First-principles data

Sn₄Se₃S₅ (Cm) was studied in PBE+D3, where its effective mass of electrons equals 0.44 m_e.